Crystal; Symmetry; Case; Method; Remark; Result
In2Ga2SSe3; P3m1; Ge_Ga (next to 1 Ga and 3 Se), 1/8 substitution; PBE+D3(BJ); doubtful: the moment doesn't fit the electron count, so bands are partly filled on this k-mesh; "net μ_spin per cell 0.557 μB; largest atomic spin magnetic moment 0.088 μB"
ordered In0.5Al1.5O3; R3; Ce_Al (site 3 of 3), 1/12 substitution; GGA-PBEsol; -; "net μ_spin per cell 0.925 μB; largest atomic spin magnetic moment 0.732 μB"
monoclinic HfO2; -; Cu_Hf, 1/8 substitution; rev-vdW-DF2; -; "net μ_spin per cell 1.002 μB; largest atomic spin magnetic moment 0.370 μB"
NaScCl4; Pbcn; Se substituting for Cl (next to 1 Sc), 1 in 16; DFT-LDA; -; "net μ_spin per cell 1.001 μB; largest atomic spin magnetic moment 0.482 μB"
MgZnSn2O6; R3; Al_Sn (site 2 of 2), 1/8 substitution; GGA-PBEsol; -; "net μ_spin per cell 1 μB; largest atomic spin magnetic moment 0.157 μB"
LiNbO2; P63/mmc; Zr_Nb, 1-in-8 doping, with +1% equibiaxial strain parallel to (0001); GGA-PBE; doubtful; "net μ_spin per cell 0.315 μB; largest atomic spin magnetic moment 0.052 μB"
α-quartz SiO2; -; N_O, N doping level: 16.7%; GGA-PBEsol; -; net μ_spin per cell 1 μB
sinoite (Si2N2O); -; V_N⁰, 30-site supercell; r2SCAN meta-GGA; -; "net μ_spin per cell 1 μB; largest atomic spin magnetic moment 0.181 μB"